DFT results

Be4MoC3 (P6_3/mmc) / r²SCAN / magnetization M: 0.00 μ_B/atom